{"formula": "Au1 Pb4 Rb3", "sg": "Pmmn, #59", "xc": "r²SCAN", "bulk modulus [GPa]": 14}
{"formula": "Au3 Zr5", "sg": "P4/mmm, #123", "xc": "r²SCAN", "bulk modulus [GPa]": 129}
{"formula": "Mg1 Na6 O4", "sg": "P6₃mc, #186", "xc": "r²SCAN+rVV10", "bulk modulus [GPa]": 60}
{"formula": "beta-NaCaAlF₆", "xc": "r²SCAN", "bulk modulus [GPa]": 65}
{"formula": "Cr1 Cu15 Mg8 O32", "sg": "C2/m, #12", "xc": "r²SCAN+U", "bulk modulus [GPa]": 98}
{"formula": "F48 Re1 Sb7 Te16", "sg": "P1, #1", "xc": "r²SCAN+rVV10", "bulk modulus [GPa]": 21}
{"formula": "B18 Co1 W5", "sg": "P3m1, #156", "xc": "r²SCAN", "bulk modulus [GPa]": 281}
{"formula": "magnesium acetylide", "sg": "P4₂/mnm, #136", "xc": "r²SCAN", "bulk modulus [GPa]": 83}
{"formula": "Cd6 Mn1 O8", "sg": "Fm3̄m, #225", "xc": "r²SCAN", "bulk modulus [GPa]": 140}
{"formula": "Ge3 Hf5", "sg": "I4/mcm, #140", "xc": "r²SCAN", "bulk modulus [GPa]": 139}
{"formula": "Ag1 Cd2 Ga1 S2 Se2", "sg": "Fmm2, #42", "xc": "r²SCAN+rVV10", "bulk modulus [GPa]": 61}
{"formula": "LuRh3C", "sg": "Pm-3m", "xc": "r²SCAN", "bulk modulus [GPa]": 224}